| Compound | System | Method | Remark | ⁶⁷Zn quadrupole coupling C_Q (eQV_zz/h) [MHz] | Asymmetry parameter of the nuclear quadrupole interaction |
|---|---|---|---|---|---|
| amorphous InGaZnO4 (cooled at 3 K/ps) | Zn atom (neighbours O at 1.80, 1.85 and 1.99 Å; nearest metal Zn at 2.85 Å; 2.4 Å from the defect) at an O vacancy (charge +2; the missing O was bonded to 2 In, 1 Ga and 1 Zn; nearest metals In at 2.3 Å, Zn at 2.4 Å, In at 2.4 Å, Ga at 2.7 Å and Zn at 3.2 Å) | r²SCAN | such values missed their lab check; a learned potential made the glass; the sign means little, as η is near 1 | 51.9 | 0.88 |